DFT results

crystal & symmetry & case & functional & remark & result \\
\hline
wurtzite aluminium nitride & P6₃mc & carbon–hafnium defect pair (C_N–Hf_Al), in its lowest form at each charge & r2SCAN meta-GGA & not checked against measurements & V_rel (q = -1, EF = VBM) 13.4 Å^3; defect relaxation volume in charge state -1 at EF = E_CBM 6.6 Å^3; change in formation energy per unit tensile biaxial strain in the (001) plane for charge state -1 with the Fermi level at the valence band maximum -421 meV/%; dE_f/dε for uniaxial stress ∥ [100] (ε > 0 in tension, q = -1, EF = E_VBM, min. over orientations) -154 meV/%; upper limit over orientations of the formation energy vs. tensile strain slope, uniaxial stress along [100], charge -1, Fermi energy at the valence band edge -143 meV/% \\
4H-carborundum & - & scandium–fluorine defect pair (Sc_Si–Fᵢ), in its lowest form at each charge & r2SCAN meta-GGA & not checked against measurements & V_rel (q = -2, EF = VBM) 18.0 Å^3; defect relaxation volume in charge state -2 at EF = E_CBM 17.3 Å^3; change in formation energy per unit tensile biaxial strain in the (001) plane for charge state -2 with the Fermi level at the valence band maximum -477 meV/%; dE_f/dε for uniaxial stress ∥ [100] (ε > 0 in tension, q = -2, EF = E_VBM, min. over orientations) -236 meV/%; upper limit over orientations of the formation energy vs. tensile strain slope, uniaxial stress along [100], charge -2, Fermi energy at the valence band edge -168 meV/% \\
HfZrO₄ (hafnium zirconate) & Pc & aluminum–silicon defect pair (Al_Hf–Si_Hf), an ordered alloy, in its lowest form at each charge & HSE06 hybrid DFT & not checked against measurements & V_rel (q = -1, EF = VBM) 1.4 Å^3; defect relaxation volume in charge state -1 at EF = E_CBM -0.3 Å^3; change in formation energy per unit tensile biaxial strain in the (001) plane for charge state -1 with the Fermi level at the valence band maximum -98 meV/%; strain derivative of the defect formation energy under uniaxial tension along [100], charge state -1, Fermi level at the VBM -86 meV/% \\
alpha-aluminum(III) oxide & - & calcium–vacancy defect pair (Ca_Al–V_O), in its lowest form at each charge & DD-r2SCAN & not checked against measurements & relaxation volume ΔV_rel of the 0 charge state 8.7 Å^3 \\
MgO (magnesium monoxide) & Fm3̄m & titanium–hydrogen defect pair (Ti_Mg–Hᵢ), in its lowest form at each charge & HSE06 hybrid DFT & not checked against measurements & V_rel (q = +1, EF = VBM) 5.4 Å^3; defect relaxation volume in charge state +1 at EF = E_CBM 15.7 Å^3; change in formation energy per unit tensile biaxial strain in the (001) plane for charge state +1 with the Fermi level at the valence band maximum -76 meV/%; dE_f/dε for uniaxial stress ∥ [110] (ε > 0 in tension, q = +1, EF = E_VBM, min. over orientations) -52 meV/%; upper limit over orientations of the formation energy vs. tensile strain slope, uniaxial stress along [110], charge +1, Fermi energy at the valence band edge -20 meV/% \\
polar orthorhombic hafnium(IV) oxide & Pca2₁ & yttrium–yttrium defect pair (Y_Hf–Y_Hf), in its lowest form at each charge & DD-r2SCAN & the pair may not be bound; not checked against measurements & V_rel (q = -2, EF = VBM) 15.3 Å^3; defect relaxation volume in charge state -2 at EF = E_CBM 11.7 Å^3; change in formation energy per unit tensile biaxial strain in the (001) plane for charge state -2 with the Fermi level at the valence band maximum -294 meV/%; strain derivative of the defect formation energy under uniaxial tension along [100], charge state -2, Fermi level at the VBM -40 meV/% \\
ZB gallium monoarsenide & - & gold at an interstitial site, in its lowest form at each charge & DD-r2SCAN & - & V_rel (q = +1, EF = VBM) 22.8 Å^3; defect relaxation volume in charge state +1 at EF = E_CBM 41.0 Å^3; change in formation energy per unit tensile biaxial strain in the (001) plane for charge state +1 with the Fermi level at the valence band maximum -122 meV/%; dE_f/dε for uniaxial stress ∥ [110] (ε > 0 in tension, q = +1, EF = E_VBM, min. over orientations) -67 meV/%; upper limit over orientations of the formation energy vs. tensile strain slope, uniaxial stress along [110], charge +1, Fermi energy at the valence band edge -52 meV/% \\
α-quartz GeO2 & P3121 & Al on Ge's site next to Y on Ge's site, in its lowest form at each charge & HSE06 hybrid DFT & not checked against measurements & V_rel (q = -1, EF = VBM) 28.2 Å^3; defect relaxation volume in charge state -1 at EF = E_CBM 19.2 Å^3 \\
β-gallium sesquioxide & - & beryllium–germanium defect pair (Be_Ga–Ge_Ga), in its lowest form at each charge & HSE06 hybrid DFT & not checked against measurements & relaxation volume ΔV_rel of the 0 charge state -8.8 Å^3; dE_f/dε for biaxial strain in the (001) plane, tension positive, q = 0 127 meV/%; strain derivative of the defect formation energy under uniaxial tension along [100], charge state 0 9 meV/% \\
TiAl₃ (titanium trialuminide) & I4/mmm & interstitial argon (Arᵢ) diffusion, at rest Ar takes a site of Al and pushes that atom out, at the highest saddle for diffusion in three dimensions, Ar next to 3 Al and 2 Ti, host Al displaced off the lattice sites & r2SCAN meta-GGA & rough, from a coarse k-mesh & relaxation volume 30.6 Å^3 \\
rhombohedral lanthanum aluminium oxide & - & nitrogen–silicon defect pair (N_O–Si_Al), in its lowest form at each charge & r2SCAN meta-GGA & rough, as the host's stress is far from linear; not checked against measurements & relaxation volume ΔV_rel of the 0 charge state -2.8 Å^3; dE_f/dε for biaxial strain in the (001) plane, tension positive, q = 0 67 meV/%; strain derivative of the defect formation energy for uniaxial stress along [100] (tensile strain positive), charge state 0, minimum over defect orientations -2 meV/%; maximum ∂E_form/∂ε over orientations, uniaxial tension along [100] with lateral relaxation, charge state 0 47 meV/% \\
zircon (ZrSiO₄) & - & aluminum–phosphorus defect pair (Al_Si–P_Si), in its lowest form at each charge & HSEsol & not checked against measurements & V_rel (q = +1, EF = VBM) 3.3 Å^3; defect relaxation volume in charge state +1 at EF = E_CBM 7.3 Å^3 \\
Mo3Si & Pm-3n & interstitial He, most stable site, He next to 3 Mo and 2 Si & r2SCAN meta-GGA & rough, from a coarse k-mesh & relaxation volume 6.9 Å^3 \\
monoclinic zirconium(IV) oxide & - & aluminum–strontium defect pair (Al_Zr–Sr_Zr), in its lowest form at each charge & r2SCAN meta-GGA & not checked against measurements & V_rel (q = -3, EF = VBM) 12.1 Å^3; defect relaxation volume in charge state -3 at EF = E_CBM 11.7 Å^3; change in formation energy per unit tensile biaxial strain in the (001) plane for charge state -3 with the Fermi level at the valence band maximum -164 meV/%; strain derivative of the defect formation energy under uniaxial tension along [100], charge state -3, Fermi level at the VBM -180 meV/% \\
rocksalt zirconium(III) nitride & Fm3̄m & germanium–vacancy defect pair (Ge_Zr–V_Zr), in the lowest form on its migration path & r2SCAN meta-GGA & a rival form or path lies close; not checked against measurements & relaxation volume -1.7 Å^3 \\
3C-metallic silver & - & manganese-vacancy complex (Mn_Ag–V_Ag), in the lowest form on its migration path & DFT (PBEsol) & a rival form or path lies close; this method missed its lab check & relaxation volume -7.1 Å^3 \\
cubic Y2O3 & Ia-3 & interstitial Ru, in the lowest form on its migration path & HSE06 hybrid DFT & not checked against measurements & V_rel (q = +2, EF = VBM) 6.6 Å^3; defect relaxation volume in charge state +2 at EF = E_CBM 15.8 Å^3 \\
wurtzite gallium mononitride & - & boron–beryllium defect pair (B_Ga–Be_Ga), in its lowest form at each charge & HSE06 hybrid DFT & not checked against measurements & relaxation volume ΔV_rel of the 0 charge state -16.1 Å^3; dE_f/dε for biaxial strain in the (001) plane, tension positive, q = 0 382 meV/%; strain derivative of the defect formation energy for uniaxial stress along [100] (tensile strain positive), charge state 0, minimum over defect orientations 128 meV/%; maximum ∂E_form/∂ε over orientations, uniaxial tension along [100] with lateral relaxation, charge state 0 134 meV/% \\
CoSi (cobalt monosilicide) & P2₁3 & helium at an interstitial site, most stable site, He next to 2 Co and 1 Si & r2SCAN meta-GGA & rough, from a coarse k-mesh & relaxation volume 8.7 Å^3 \\
HfSiO4 & I41/amd & Al on Si's site next to a vacancy of O, in its lowest form at each charge & r2SCAN meta-GGA & the pair may not be bound; not checked against measurements & V_rel (q = -1, EF = VBM) 0.8 Å^3; defect relaxation volume in charge state -1 at EF = E_CBM -3.1 Å^3; change in formation energy per unit tensile biaxial strain in the (001) plane for charge state -1 with the Fermi level at the valence band maximum 21 meV/%; dE_f/dε for uniaxial stress ∥ [100] (ε > 0 in tension, q = -1, EF = E_VBM, min. over orientations) -4 meV/%; upper limit over orientations of the formation energy vs. tensile strain slope, uniaxial stress along [100], charge -1, Fermi energy at the valence band edge 24 meV/% \\
diamond cubic elemental silicon & Fd3̄m & sulfur–chlorine defect pair (S_Si–Clᵢ), in its lowest form at each charge & HSE06 hybrid DFT & - & relaxation volume ΔV_rel of the 0 charge state 20.4 Å^3; (dE_f/dε_∥)_min over orientations, (001) biaxial strain, tension positive, q = 0 -211 meV/%; (dE_f/dε_∥)_max over orientations, (001) biaxial strain, tension positive, q = 0 -50 meV/%; strain derivative of the defect formation energy for uniaxial stress along [110] (tensile strain positive), charge state 0, minimum over defect orientations -158 meV/%; maximum ∂E_form/∂ε over orientations, uniaxial tension along [110] with lateral relaxation, charge state 0 31 meV/% \\
Ti & P63/mmc & interstitial S, most stable site, S next to 6 Ti & r2SCAN meta-GGA & rough, from a coarse k-mesh & relaxation volume 19.6 Å^3 \\
Nb₄N₃ & I4/mmm & one Cl atom captured by the N monovacancy, the lowest of the inequivalent N sites, Cl next to 6 Nb and 8 N & r2SCAN meta-GGA & rough, from a coarse k-mesh & relaxation volume 11.6 Å^3 \\
Au (gold) & Fm3̄m & substitutional phosphorus & DFT (PBEsol) & this method missed its lab check & relaxation volume 0.1 Å^3; biaxial strain coefficient of the formation energy, (111) plane, tensile strain positive -1 meV/%; strain sensitivity of the defect formation energy under [100] uniaxial tensile stress, signed minimum over orientations -4 meV/%; dE_f/dε for uniaxial stress ∥ [100] (ε > 0 in tension, max. over orientations) 2 meV/% \\
CoSi₂ (cobalt disilicide) & Fm3̄m & interstitial fluorine (Fᵢ) diffusion, at the highest saddle for diffusion in three dimensions, F next to 1 Si and 1 Co & r2SCAN meta-GGA & rough, from a coarse k-mesh & relaxation volume 12.7 Å^3 \\
Ta (elemental tantalum) & Im3̄m & interstitial argon (Arᵢ) diffusion, at the highest saddle for diffusion in three dimensions, Ar next to 4 Ta & r2SCAN meta-GGA & rough, from a coarse k-mesh & relaxation volume 23.4 Å^3 \\
zinc-blende ZnSe & F-43m & Au on Zn's site, in its lowest form at each charge & HSE06 hybrid DFT & not checked against measurements & V_rel (q = -1, EF = VBM) 5.6 Å^3; defect relaxation volume in charge state -1 at EF = E_CBM -5.9 Å^3; change in formation energy per unit tensile biaxial strain in the (001) plane for charge state -1 with the Fermi level at the valence band maximum -18 meV/%; strain derivative of the defect formation energy under uniaxial tension along [110], charge state -1, Fermi level at the VBM -9 meV/% \\
germanium-I & - & gallium–nitrogen defect pair (Ga_Ge–N_Ge), in its lowest form at each charge & HSE06 hybrid DFT & - & V_rel (q = -2, EF = VBM) -17.5 Å^3; defect relaxation volume in charge state -2 at EF = E_CBM -33.9 Å^3; minimum dE_f/dε over defect orientations for biaxial tensile strain in the (001) plane, q = -2, EF at the VBM 90 meV/%; upper bound over defect orientations of the formation energy change per unit tensile biaxial strain in the (001) plane, charge -2, Fermi level at VBM 127 meV/%; dE_f/dε for uniaxial stress ∥ [110] (ε > 0 in tension, q = -2, EF = E_VBM, min. over orientations) -24 meV/%; upper limit over orientations of the formation energy vs. tensile strain slope, uniaxial stress along [110], charge -2, Fermi energy at the valence band edge 122 meV/% \\
Hf (hafnium metal) & P6₃/mmc & interstitial chlorine (Clᵢ) diffusion, at the highest saddle for diffusion within the (001) plane, Cl next to 6 Hf, host Hf displaced off the lattice sites & r2SCAN meta-GGA & rough, from a coarse k-mesh & relaxation volume 18.4 Å^3 \\
V (vanadium metal) & Im3̄m & interstitial boron (Bᵢ) diffusion, at the highest saddle for diffusion in three dimensions, B next to 8 V & r2SCAN meta-GGA & run without spin, though r2SCAN would give the crystal moments; rough, from a coarse k-mesh & relaxation volume 9.0 Å^3 \\
sinoite (disilicon dinitride oxide) & - & nickel at an interstitial site, in the lowest form on its migration path & HSE06 hybrid DFT & a rival form or path lies close; not checked against measurements & V_rel (q = +1, EF = VBM) -3.2 Å^3; defect relaxation volume in charge state +1 at EF = E_CBM 6.1 Å^3 \\
Al (aluminium) & Fm3̄m & interstitial phosphorus (Pᵢ) diffusion, at the highest saddle for diffusion in three dimensions, P next to 4 Al & r2SCAN meta-GGA & rough, from a coarse k-mesh & relaxation volume 28.9 Å^3 \\